DFT results

| compound | symmetry | case | method | remark | result | experiment |
|---|---|---|---|---|---|---|
| WMo3N2 | P-4m2 | neutral Mo-site vacancy (site 2 of 3), 24-atom cell, from the pure elements | rev-vdW-DF2 | doubtful: it includes the strain energy of another functional's geometry | defect formation enthalpy ΔHf 1.53 eV | - |
| Nb4Pd4SiGe3 | Pm | - | r2SCAN | - | atomic volume 15.7 Å³ per atom | - |
| Cd3Hg3S2Te4 | Pm | neutral Cu interstitial, 24-atom cell, from the pure elements | LDA | doubtful: it includes the strain energy of another functional's geometry | defect formation enthalpy ΔHf 0.97 eV | - |
| Pd4MnPt5Ni4 | Amm2 | - | r2SCAN | - | DOS near EF (about ±0.4 eV) 0.966 states/eV per atom; spin polarisation of the electronic states near the Fermi level -31.38 %; max. atomic spin moment ms 4.164 μB; mixing enthalpy with respect to I4mm Pd2Pt3Ni2 and I4mm Pd2Mn3Ni2 -116.1 meV atom⁻¹ | - |
| Cu8P(100) | I4/mmm | 7.6 Å film | vdW-DF2 | - | DOS near EF (about ±0.2 eV) 0.249 states/eV per atom | - |
| Ti4InBiN2(11-20) | P-6m2 | 4.8 Å film | PBEsol | - | surface energy σ 1.59 J/m^2 | - |
| herzenbergite (tin monosulfide) | - | - | HSE06 | - | theoretical largest spacing between adjacent energy levels near the Fermi level 1.328 eV; theoretical HOMO-LUMO energy gap ΔEHL 1.328 eV | band gap 1.08 eV (orthorhombic, single crystal, 300 K, indirect, optical absorption) |
| AgBSe2 | P-1 | isolated sheet, 1 layer | PBEsol+D3(BJ) | - | theoretical band gap 1.57 eV | - |
| Rh2PtIn | P4/mmm | neutral Rh-on-In antisite, 32-atom cell | r2SCAN | - | mean outward relaxation of the nearest neighbours around the defect -0.058 angstrom; displacement d_max of the most displaced host atom 0.082 angstrom | - |
| In7GaSe8 | - | neutral Se-on-In antisite defect (site 1 of 3) in a sheet, 32-atom cell, from the pure elements | r2SCAN | - | defect formation enthalpy ΔHf 2.48 eV | - |
| ScNbGe | P4/nmm | - | PBEsol+DMFT | - | maximum PM-phase persistent d-shell moment 0.120 μB; largest unscreened (instantaneous) d-shell local moment 1.723 μB; mass enhancement m*/m 1.040 | - |
| Zr4GaSb | P4/mcc | substitutional Hg on the Ga site, 1 in 4 | PBEsol | - | substitutional energy 1.20 eV | - |
| Au9Sn | C2/m | (100) surface, 18.6 Å film | LDA | - | DOS near EF (about ±0.2 eV) 0.284 states/eV per atom | - |
| Ta4Ga2C | - | (100) surface slab, about 7 Å thick (on the ordered crystal's own axes), with Nb for the outermost Ta | PBEsol | - | mean nearest-neighbor separation 2.263 angstrom; vertical height h between the lowest and highest atoms 5.549 angstrom; distance from a substituted site to the nearest host atom in the film 2.084 angstrom | - |
| HgZn4STe4(11-20) | R3m | 6.4 Å film | PBEsol | - | ionisation energy 5.31 eV | - |
| HfZr3N4 | P4/mmm | substitutional O on the N site (next to 6 Zr), 1 in 16 | GAM | - | DOS near EF (about ±0.4 eV) 0.355 states/eV per atom | - |
| ScOsGe(10-10) | P-62m | 12.0 Å film | r2SCAN | - | DOS near EF (about ±0.2 eV) 0.426 states/eV per atom | - |
| Sc5SeS5(010) | P-1 | 16.4 Å film | HSE06 | - | DOS near EF (about ±0.2 eV) 0.273 states/eV per atom | - |
| CrIr5(110) | P4/mmm | 5.7 Å film | optB88-vdW | - | DOS near EF (about ±0.2 eV) 1.392 states/eV per atom; spin polarisation of the electronic states near the Fermi level 7.03 %; max. atomic spin moment ms 2.879 μB | - |
| Ti2Co3Ni | R-3m | - | PBEsol | doubtful: the cells may be in different spin or electronic states, so their differences needn't come from the stated change | DOS near EF (about ±0.4 eV) 1.387 states/eV per atom | - |
| MgCdSSe | Cm | Be substituting for Mg (next to 1 S and 3 Se), 1 in 8 | r2SCAN | - | substitutional energy 1.32 eV | - |
| Zr4TaS10 | C2/m | - | rVV10 | - | bulk elastic modulus 41 GPa | - |
| B1 zirconium carbide | - | substitutional Mo on the Zr site, 1 in 16 | r2SCAN+SOC | - | DOS near EF (about ±0.4 eV) 0.213 states/eV per atom | - |
| YNbSn | P4/nmm | neutral Sn-site vacancy, 24-atom cell, from the pure elements | SCAN+rVV10 | doubtful: it includes the strain energy of another functional's geometry | defect formation enthalpy ΔHf 4.11 eV | - |